{"compound": "CF3COOH on fluorinated monoclinic HfO2(-111) with 18.3 F/nm²", "system": "coverage 0.76 per nm², intact", "method": "r²SCAN+rVV10", "remark": "the surface is metastable, as it has a lower form; a bond of the surface opens", "shortest O-Hf bond length between adsorbate and surface [angstrom]": 2.24, "shortest donor-H-to-acceptor distance in O-H···F hydrogen bonds from the adsorbate [angstrom]": 1.54, "largest change in carbon-oxygen bond length on adsorption [angstrom]": -0.051, "largest change in oxygen-hydrogen bond length on adsorption [angstrom]": 0.037, "largest change in carbon-fluorine bond length on adsorption [angstrom]": -0.010}